Crystal  Symmetry  Theory  Remark  Mean electron effective mass [m_e]
monoclinic Th₃Te₃H₃IBr₂  Cm  HSE06+D3(BJ)  -  1.55
orthorhombic PbCd₃SeTe₃  Pmm2  r2SCAN+rVV10  -  0.27
trigonal LiScTe₂  P3m1  HSE06  -  0.68
monoclinic Y₃BiS₄Se₂  Pm  rVV10  -  0.67
tetragonal K₂FeGeTe₄  I4̄2m  r2SCAN  doubtful: the gap is so narrow that the bands may be inverted  0.42
monoclinic Ca₂SnSeS₂  C2  r2SCAN  doubtful  0.18
monoclinic InAlGaAs₂P  Cm  PBEsol  -  0.07
orthorhombic YBO₂Se  Cmc2₁  LMBJ  -  3.04